Calculations on a B1 yttrium(III) nitride(110) slab (10.3 Å thin film) with r2SCAN meta-GGA yield a surface energy of 2.35 J/m².
Calculations on Ge2IrNi [Pmn21] with MACE-MPA-0 (machine-learned potential) yield a bulk modulus of 150 GPa.
With GGA-PBEsol, we obtain for cubic GaMn3 [Fm-3m] (remark: not the ground state) an energy of formation of 0.00 eV per atom.
With PBE+D3(BJ), we obtain for a neutral Sn vacancy defect (v_{Sn}) (site 2 of 2) in SnC (tin monocarbide) [P63mc] (32-atom supercell, Sn-rich conditions) (remark: doubtful: the cell isn't fully relaxed) a defect formation energy of 6.24 eV.
With GGA-PBEsol, we obtain for AuCuGe2 [P-3m1] a density of states within about 0.2 eV of the Fermi level of 0.357 states/eV per atom and a mean Fermi velocity of 9.837 10⁵ m/s.
With GGA-PBEsol, we obtain for a Mg3Se4Zn(11-20) slab [R-3m] (7.6 Å thin film) an ionization potential of 5.15 eV.
With r2SCAN meta-GGA, we obtain for Ba2O6TiZr [P4mm] (remark: doubtful) a hole mass (harmonic mean over directions) of 1.283 m_e.
With HSEsol, we obtain for a sheet of MnFeP2Te6 [R3] (2 layers) (remark: doubtful: this k-mesh is coarse for a metal) a work function of 5.01 eV.
Calculations on a 2D sheet of alpha-tin(II) oxide (3-layer) with DFT-LDA yield a cleavage energy of 0.58 J/m².
Calculations on a Te dopant on a Sb site (Te_{Sb}) (next to 1 Cu and 3 Mg) in CuMgSb2Sr [P3m1] (1 out of 12) with PET-OMat-S (machine-learned potential) yield a substitution energy of -1.43 eV.
Calculations on Co3Pt3Ni2 [R3m] with PET-OMat-S (machine-learned potential) yield an energy of formation of 0.02 eV per atom.
Calculations on In2SSe [Pm] with DFT-LDA (remark: doubtful: it includes the strain energy of another functional's geometry) yield an energy of formation of -0.54 eV per atom.
With GGA-PBEsol, we obtain for Al2NP [R3m] a volume of 14.9 Å³ per atom.
Calculations on cubic scandium(III) nitride with revPBE yield a density of states within about 0.2 eV of the Fermi level of 0.022 states/eV per atom.
With SevenNet-0+D3(BJ) (machine-learned potential), we obtain for GaInSSe [R3m] (remark: without LO-TO splitting) a top optical phonon of 275 cm⁻¹.
With GGA-PBE, we obtain for a P dopant on a Si site (P_{Si}) (site 1 of 5) in CSi9 [I-4m2] (1 out of 45) a density of states within about 0.4 eV of the Fermi level of 0.100 states/eV per atom.